Simulation summary

According to r2SCAN, tetragonal Li2Sc2Pd2PbSn in P-4m2 has a mean atomic volume of 17.5 Å3/atom.